Computed values

Calculations on AgRuOS (R3m) with DFT-PBE yield a net magnetization of 0.26 Bohr magnetons per atom.

Calculations on Ba1 F4 O1 V1 (Fdd2, #43) with DFT-r2SCAN yield a net magnetization of 0.14 Bohr magnetons per atom.

With vdW-DF-C09, we obtain for Co3 Li1 O6 (C2/m, #12) (-2% (001) biaxial strain) a net magnetization of 0.20 Bohr magnetons per atom.

Calculations on Fe7Co3Pd3Ni (P4mm) (+3.6% biaxial strain in the (001) plane, other dimensions held) with DFT-PBE yield a net magnetization of 1.96 Bohr magnetons per atom.